First-principles data

amorphous MoO3 with 4.1 OH per nm² (a model of molybdenum's native oxide), carrying the product of O-H* + MoO2Cl2 → O-MoO2Cl* + HCl, reaction MoO2Cl* + H2 → MoHOCl(OH)*, 1.46 nm² cell
functional: ωB97M-V//r2SCAN+rVV10
remark: not checked against measurements; one patch of a glass that a learned potential made; the precursor's own reaction is doubtful
apparent barrier (transition state vs. separated reactants): 1.53 eV
ΔE_rxn (separated reactants → adsorbed products): 0.07 eV

2H-tungsten(IV) selenide (No. 194), Cl in an interstitial position (Clᵢ)
functional: r2SCAN+rVV10
chlorine Bader net charge at a total defect charge of +1: -0.27 e
chlorine Bader net charge at a total defect charge of -1: -0.58 e

amorphous Ga-Zn oxide (Ga:Zn = 1:2), Zn atom (bonded to 4 O; 3.88 Å from the defect) at interstitial H (charge +1; as a hydroxyl; nearest metals Zn at 2.5 Å, Zn at 2.5 Å, Zn at 2.5 Å, Zn at 2.9 Å and Ga at 2.9 Å)
functional: LAK on r2SCAN geometries
remark: such values missed their lab check; a learned potential made the glass
⁶⁷Zn NMR quadrupolar coupling parameter C_Q: 37.5 MHz

amorphous HfO2 with 6.7 OH per nm², carrying the product of MoOCl4 → MoOCl3* + Cl*, reaction MoOCl3* + H2 → MoHOCl2* + HCl, 1.19 nm² cell
functional: HSE06-D3(BJ)//r2SCAN+rVV10
remark: not checked against measurements; one patch of a glass that a learned potential made; other bonds change too; the precursor's own reaction is doubtful; the reference surface relaxed to a lower form
ΔE_rxn (separated reactants → adsorbed products): 0.48 eV
net reaction energy with reactants and products at infinite separation: 0.81 eV
product desorption energy: 0.32 eV

hexagonal dipalladium silicide (No. 189), freestanding 0.9-nm-thick (0001)-oriented thin film, atomic layers: 5, termination: Pd/Si on both faces, cut 1.75 Å above the next Pd/Si layer, temperature: 300 K, transport direction: [11̄00]
functional: r2SCAN
remark: not checked against measurements
conductance per unit width in the ballistic limit: 3.78 G₀/nm
ballistic conductance per unit cross-sectional area: 0.327 ×10¹⁵ S/m²
ballistic conductance per area normalized to the bulk value: 0.932
bulk-normalized conductivity (CRTA, same τ as bulk): 0.860

electron-impact cracking of BCl₂(OSiH₃) gas to BCl₂⁺ + SiH₃O + 2e⁻
functional: ωB97M-V//ωB97X-D3(BJ)
remark: not checked against measurements
0 K thermochemical threshold energy: 13.66 eV

gaseous Mo(C4H6)⁻, sextet, anion of: (butadiene)molybdenum
functional: PBE0-D3(BJ)//ωB97X-D3(BJ)
remark: a ground state's spin is unsure
electronic energy difference E(quartet) − E(sextet): -0.04 eV

orthorhombic BIrPd (No. 43), r²SCAN meta-GGA geometry, axes labelled b, a, c from longest to shortest
functional: r2SCAN
specific Sharvin conductance, (111) plane: 0.464 ×10¹⁵ S/m²

tetragonal (P42/nmc) ZrO2 with uncompensated vacancies on 1.56% of the O sites, clamped to the polar phase's (111) plane at -2% biaxial strain, in its own lowest orientation, Zr32O63 cell
functional: r2SCAN
remark: not checked against measurements
pseudocubic short-axis length: 5.078 Å
middle pseudocubic lattice parameter: 5.079 Å
longest edge of the pseudocubic cell: 5.242 Å

am-InGaZnO₄, O atom (bonded to 3 In and 1 Zn at 1.87 to 2.60 Å), defect-free, melt-quenched sample 2
functional: HSE06 on r2SCAN geometries
remark: such values missed their lab check; a learned potential made the glass; the sign means little, as η is near 1
electric quadrupole coupling constant C_Q of the O-17 nucleus: 1.38 MHz

the intermediate in the aqueous cleavage of the Si-O bond of Si(OSiH3)(OH)F-OSiH3 (a cluster model of SiO2) by HF2⁻, 3 further explicit waters, etchant at 1 mol/L, associative path; at this point: adduct
functional: B3LYP-D4/C-PCM
internuclear distance of the scissile Si–O bond to the leaving group: 1.680 Å

initially bare Si0.5Ge0.5(100), with buckled dimers (p(2×2)), after adsorbing 4.9 Br per nm², removal of one surface atom as GeBr(g), 1.23 nm^2 surface supercell
functional: rev-vdW-DF2//r2SCAN+rVV10
remark: not checked against measurements; an upper bound; one random arrangement of the alloy
E_removal (easiest site found, any ligands from the surface): 4.31 eV

a-Si₃N₄ with 4.3 NH₂/nm² and 4.3 NH/nm², reaction NH2* + triazole → C2H2N3* + NH3 (triazole = 1,2,4-triazole), simulation cell cross-section 1.16 nm²
functional: HSE06-D3(BJ)//r2SCAN+rVV10
remark: r2SCAN+rVV10 missed its lab check on barriers; a lower path may exist; its edge-sharing tetrahedra may be unusually reactive; one patch of a glass that a learned potential made; the slab has a lower form
reaction barrier from the adsorbed state: 1.44 eV
apparent barrier (transition state vs. separated reactants): 0.32 eV

wurtzite AlN with Mg on 8.33% of the cation sites and Ti on 8.33% of the cation sites, (0001) film at +3% biaxial strain, one quasi-random Al40Mg4Ti4N48 cell
functional: r2SCAN+rVV10
remark: not checked against measurements
unit-cell dimension a: 3.241 Å
lattice parameter c: 4.853 Å

electron-induced dipolar dissociation of gaseous LuF₂ into F⁻ and LuF⁺
functional: B2GP-PLYP-D3(BJ)//ωB97X-D3(BJ)
remark: not checked against measurements
0 K thermochemical threshold energy: 9.48 eV

Σ3 (112)[11̄0] symmetric tilt CSL boundary in CsCl-type NiAl with Ni substituted by Ta, one segregated atom for every 0.80 nm² of boundary
functional: PBEsol
remark: not checked against measurements
Rice-Wang strengthening energy per solute atom (positive = strengthening, negative = embrittling), solute in its most stable site on either fracture surface: -0.22 eV

SiH₂F₂ adsorbate on Ir(211)
functional: rev-vdW-DF2
remark: this method missed its lab check on binding energies; some starts fell apart, so it may be short-lived
free energy of adsorption with harmonic vibrational contributions at 200 °C and 10 Pa: 0.77 eV
free energy of adsorption with harmonic vibrational contributions at 300 °C and 10 Pa: 0.98 eV
free energy of adsorption with harmonic vibrational contributions at 400 °C and 10 Pa: 1.19 eV

gaseous GeMe3(OtBu), name: (tert-butoxy)trimethylgermane
functional: binary-encounter-Bethe (BEB) theory on Hartree-Fock orbitals with an ωB97M-V threshold
remark: not checked against measurements
total electron-impact ionization cross section Q_ion(10 eV): 0.124 Å²
total electron-impact ionization cross section Q_ion(12 eV): 0.537 Å²
total electron-impact ionization cross section Q_ion(15 eV): 2.11 Å²
total electron-impact ionization cross section Q_ion(20 eV): 7.41 Å²
total electron-impact ionization cross section Q_ion(30 eV): 15.4 Å²
total electron-impact ionization cross section Q_ion(50 eV): 22.2 Å²

Ti(CH3CH(CH3)O)2 adsorbed on N/Ti-terminated TiN(100)
functional: rev-vdW-DF2
d(Ti_ads–N_surf), shortest: 1.87 Å
shortest adsorbate-surface Ti-Ti bond length: 2.90 Å
d(O_ads–Ti_surf), shortest: 2.21 Å
C–C bond length in the adsorbate: 1.52 Å
longest Ti–O bond in the adsorbed species: 1.92 Å
r(C–O) within the adsorbate: 1.42 Å

H-elimination step cyclo[CH₂CH₂CH₂CHCH]* → cyclo[CH₂CH₂CHCHCH]* + H* on an Mo(111) slab
functional: rev-vdW-DF2
remark: not checked against measurements
reaction energy for separately adsorbed reactants and products: -0.25 eV

the first transition state in the aqueous cleavage of the Si-N bond of Si(NH2)3-N(SiH3)2 (a cluster model of silicon nitride) by water (helped by NH3), 3 further explicit waters, etchant at 1 mol/L, associative path; at this point: Si-O forms and H transfer
functional: ωB97M-V/SMD//B3LYP-D4
Wiberg bond index (WBI) for the Si-N bond to the departing group: 0.67
intrinsic atomic orbital (IAO) charge on the Si center: 1.69 e
IAO charge q(N) of the leaving atom: -1.32 e
WBI of the forming Si–O bond: 0.34

amorphous In-Ga-Zn oxide (In:Ga:Zn = 5:1:3), In atom (bonded to 6 O; 3.40 Å from the defect) at an O vacancy holding two H (charge 0; as two H on metals; the missing O was bonded to 2 In and 1 Zn; nearest metals In at 2.1 Å, In at 2.1 Å, Zn at 2.2 Å, In at 3.2 Å and Zn at 3.2 Å)
functional: HSE06 on r2SCAN geometries
remark: such values missed their lab check, which had only other elements; a learned potential made the glass; the sign means little, as η is near 1
¹¹⁵In quadrupolar coupling constant C_Q: -152 MHz

the gas-phase dissociative ionization e⁻ + CF3CHO → CF3⁺ + HCO + 2 e⁻, parent molecule: trifluoroacetaldehyde
functional: PBE0-D3(BJ)//ωB97X-D3(BJ)
0 K thermochemical threshold energy: 12.46 eV

wurtzite AlN co-doped with Ca (8.33% of cation sites) and Ti (8.33% of cation sites), (0001)-oriented film at +2% biaxial strain, single Al₄₀Ca₄Ti₄N₄₈ special quasirandom structure
functional: r2SCAN+rVV10
mean Z* of Al normal to the c axis: 2.60 e
Z*_33(Al), mean, with axis 3 along c: 2.76 e
mean Z* of Ca normal to the c axis: 2.13 e
Z*_33(Ca), mean, with axis 3 along c: 2.39 e
mean Z* of Ti normal to the c axis: 3.45 e
Z*_33(Ti), mean, with axis 3 along c: 3.96 e

gas-phase ion-pair formation e⁻ + AsH2(NEt2) → AsH2⁻ + NEt2⁺ (rearranged) + e⁻
functional: r2SCAN-D4//ωB97X-D3(BJ)
remark: not checked against measurements
0 K thermochemical threshold energy: 6.05 eV

single gas-phase pair of neutral Ne and Ag atoms, lowest-energy state found, with respect to the isolated atoms
functional: scalar-relativistic MP2
remark: not checked against measurements
interaction energy at a separation of 1.8 Å: 2.475 eV
interaction energy at a separation of 2 Å: 1.176 eV
interaction energy at a separation of 2.2 Å: 0.590 eV
interaction energy at a separation of 2.4 Å: 0.306 eV
interaction energy at a separation of 2.6 Å: 0.160 eV
interaction energy at a separation of 2.8 Å: 0.082 eV

α-cristobalite SiO2(101) with 4.9 F per nm², ligand transfer F* + SiCl3(CH3) → Cl* + SiFCl2(CH3), which hands Cl to a top Si atom (originally bonded to 3 O and 1 F), 1.63 nm² cell
functional: r2SCAN+rVV10
chlorine-silicon distance in the transition-state geometry, for the bond that forms: 2.39 Å
silicon-fluorine distance in the transition-state geometry, for the bond that forms: 1.89 Å
Si-Cl separation at the saddle point (bond broken in the reaction): 2.43 Å
F-Si separation at the saddle point (bond broken in the reaction): 1.75 Å
lower bound on the imaginary frequency of the first-order saddle point: 117 cm⁻¹

CHCCHCHC adsorbed on Ru(10-11)
functional: optB88-vdW//rev-vdW-DF2
remark: the same calculation in rev-vdW-DF2 missed its lab check
formation energy relative to CH₄(g) and H₂(g): 3.99 eV

Cu₂O(100) with 5.6 bridging OH/nm² (model of native copper oxide), reaction OH* + EtOH → OEt* + H2O (EtOH = ethanol), A = 1.43 nm², P = 10 Pa
functional: transition-state theory on HSE06-D3(BJ)//r2SCAN+rVV10
remark: r2SCAN+rVV10 missed its lab check on sticking probabilities; a lower path may exist
log10 of the site-normalised net rate (s⁻¹) at 150 °C, parallel reactions not considered: -2.8
log10 of the site-normalised net rate (s⁻¹) at 250 °C, parallel reactions not considered: -2.3
log10 of the site-normalised net rate (s⁻¹) at 350 °C, parallel reactions not considered: -1.9
log10 of the site-normalised net rate (s⁻¹) at 450 °C, parallel reactions not considered: -1.7

amorphous SiN:H containing 20 at.% hydrogen (modeled as Si₄₄N₆₂H₂₆), one Xe atom, bottleneck geometry for a single cell: centre to nearest atom of the empty glass 0.79 Å, ring composition 6 Si, 5 N and 1 H, shortest guest–glass separation Xe···H 2.36 Å
functional: rev-vdW-DF2 on r2SCAN+rVV10 geometries
remark: not checked against measurements; the glass is a bond-switching model; bonds of the glass change
activation energy for permeation, from the gas phase to the top of the easiest path through the glass: 6.71 eV
energy barrier for diffusion along the easiest path through the glass (highest point minus lowest-energy site): 7.19 eV

the gas-phase dissociative electron attachment e⁻ + SiBrI → SiI⁻ + Br
functional: B2GP-PLYP-D3(BJ)//ωB97X-D3(BJ)
remark: not checked against measurements
0 K thermochemical threshold energy: 2.13 eV

TiO₂ in the brookite structure with substitution of 1 Te for Ti per 16 f.u., P1, fully optimized at zero pressure
functional: r2SCAN+rVV10
remark: not checked against measurements; the brookite cell's phonons weren't tested
⟨Ti–X⟩ bond length: 1.947 Å
effective CN of Ti atoms: 5.8
⟨Te–X⟩ bond length: 2.056 Å
effective CN of Te atoms: 5.3